tetragonal ordered CdSe0.4Te0.6 in I-4m2, #119, at 4 GPa / r²SCAN+rVV10 / hole effective mass m_h* harmonically averaged over directions 0.224 m₀